Computed values

Cu4Mg4NiO9 [C2/m] / HSE06 / theoretical energy band gap 3.00 eV